Calculated properties

Task: estimate the r2SCAN+rVV10 result for La4PbSb2 (space group I-42d).
Answer: volumetric mass density 7.22 g/cm3, E_hull (compound itself excluded from the hull) 6 meV atom⁻¹, cohesion energy 4.82 eV/atom and DOS(EF) 1.07 per eV per atom

Task: estimate the r2SCAN meta-GGA result for tetragonal YCuOSe(102) surface (space group P4/nmm, no. 129).
Answer: surface energy σ 0.67 J/m^2

Task: estimate the HSE06 hybrid DFT result for triclinic Tl₁₆Hg₇PtTe₁₆ (space group P1, no. 1).
Answer: calculated VBM–CBM gap 0.41 eV

Task: estimate the r2SCAN+rVV10 result for orthorhombic YInSe₃(001) surface (space group Pnma, no. 62).
Answer: surface energy σ 0.36 J/m^2

Q: What does r2SCAN meta-GGA give for the (111) surface of Ga4SiS4 (space group Pa-3)?
A: The valence band maximum below the vacuum level is 6.03 eV.

Q: What does r2SCAN meta-GGA give for half-Heusler MnCoSb?
A: The average volume per atom is 16.6 Å³/atom.

Task: estimate the r2SCAN meta-GGA result for tetragonal SmNbSi (space group P4/nmm, no. 129).
Answer: modulus of elasticity in shear 50 GPa and Young's modulus E 128 GPa

Task: estimate the vdW-DF3-opt2 result for Ba2Ga (space group I4/mmm).
Answer: formation enthalpy -0.32 eV/atom

Task: estimate the r2SCAN meta-GGA result for FeB-type YPt (space group Pnma, no. 62).
Answer: volumetric mass density 10.69 g/cm3, E_hull (compound itself excluded from the hull) -95 meV atom⁻¹, cohesion energy 6.25 eV/atom and DOS(EF) 0.57 per eV per atom

Task: estimate the r2SCAN meta-GGA result for MnP-type vanadium monoarsenide (space group Pnma, no. 62) (spin-restricted).
Answer: average volume per atom 15.2 Å³/atom

Task: estimate the HSE06 hybrid DFT result for tetragonal ordered Mg₀.₅Cd₀.₅Te (space group P-4m2, no. 115).
Answer: magnetic moment 0.00 μ_B/atom

Q: What does HSE06 hybrid DFT give for orthorhombic SrNb₂O₄ (space group Pbcm, no. 57)?
A: The calculated minimum direct energy gap is 2.29 eV and the calculated band-gap energy (incl. SOC) is 1.94 eV.

Task: estimate the r2SCAN+rVV10 result for cubic Zn₃BeTe₄ (space group P-43m, no. 215).
Answer: volumetric mass density 5.58 g/cm3, E_hull (compound itself excluded from the hull) 12 meV atom⁻¹ and cohesion energy 2.87 eV/atom

Task: estimate the r2SCAN meta-GGA result for triclinic Mn₂Al₁₃(012) surface (space group P-1, no. 2).
Answer: electron work function 4.24 eV

Q: What does r2SCAN meta-GGA give for orthorhombic NbFeAl (space group Cmcm, no. 63)?
A: The formation enthalpy is -0.30 eV/atom.

Task: estimate the the study of adsorption in HSE06 (starting from r2SCAN's structures) result for rhombohedral Sc₃Hf₅N₈(01-12) surface (space group R-3m, no. 166) (remark: on one of two sides that nearly tie).
Answer: energy of hydrogen adsorption with the Heyd–Scuseria–Ernzerhof (HSE06) functional -0.60 eV, energy of sulfur adsorption with the Heyd–Scuseria–Ernzerhof (HSE06) functional -1.68 eV and E_ads(H) − E_ads(S) (HSE06) 1.09 eV

Q: What does DFT (PBEsol) give for ThCr2Si2-type SrCo2Si2 (space group I4/mmm)?
A: The formation enthalpy is -0.58 eV/atom.

Q: What does r2SCAN meta-GGA give for the (11-20) surface of Sr3MoO6 (space group R-3) (remark: may be polar)?
A: The surface energy σ is 1.39 J/m^2.

Q: What does r2SCAN+rVV10 give for monoclinic PtNb₈Se₂₀ (space group C2/m, no. 12)?
A: The formation enthalpy is -0.89 eV/atom.

Q: What does HSE06 hybrid DFT give for Tl4HgI6 (space group P4/mnc)?
A: The calculated minimum direct energy gap is 1.79 eV and the calculated band-gap energy (incl. SOC) is 1.69 eV.

Task: estimate the HSE06 hybrid DFT result for CuNbO3F (space group P-1).
Answer: calculated minimum direct energy gap 3.70 eV and calculated band-gap energy (incl. SOC) 3.66 eV

Q: What does r2SCAN+rVV10 give for Sr7PbBi2O2 (space group I4/mmm) (no spin)?
A: The calculated minimum direct energy gap is 0.48 eV.

Q: What does r2SCAN+rVV10 give for tetragonal Ba₇Sb₃O₂ (space group I4/mmm, no. 139)?
A: The magnetic moment is 0.00 μ_B/atom.

Q: What does r2SCAN meta-GGA give for cubic WCr₂ (space group Fd-3m, no. 227)?
A: The modulus of elasticity in shear is 72 GPa and the Young's modulus E is 201 GPa.

Task: estimate the r2SCAN meta-GGA result for zincblende cobaltous oxide (space group F-43m, no. 216).
Answer: calculated VBM–CBM gap 0.65 eV

Q: What does HSE06 hybrid DFT give for rhombohedral ordered MgSe₀.₈S₀.₂ (space group R-3m, no. 166)?
A: The calculated minimum direct energy gap is 3.54 eV and the calculated band-gap energy (incl. SOC) is 2.59 eV.

Task: estimate the r2SCAN meta-GGA result for orthorhombic MnCoB(101) surface (space group Fmmm, no. 69).
Answer: electron work function 4.15 eV

Task: estimate the r2SCAN meta-GGA result for cubic Ti₆PdSn (space group Pm-3, no. 200).
Answer: average volume per atom 16.9 Å³/atom

Q: What does HSE06 hybrid DFT give for triclinic BaSrYWO₆ (space group P-1, no. 2)?
A: The calculated VBM–CBM gap is 0.42 eV.

Task: estimate the r2SCAN meta-GGA result for Ta3C2 (space group P-3m1).
Answer: volumetric mass density 14.76 g/cm3, E_hull (compound itself excluded from the hull) 24 meV atom⁻¹, cohesion energy 8.46 eV/atom and DOS(EF) 0.27 per eV per atom

Task: estimate the optB86b-vdW result for titanium(III) nitride (TiN).
Answer: formation enthalpy -1.95 eV/atom
As measured, TiN (Fm-3m) has a formation enthalpy of -334 kJ/mol.

Task: estimate the HSE06 hybrid DFT result for tetragonal ordered Hg₀.₄Cd₀.₄Zn₀.₂Te (space group I-4m2, no. 119).
Answer: calculated minimum direct energy gap 0.88 eV and calculated band-gap energy (incl. SOC) 0.58 eV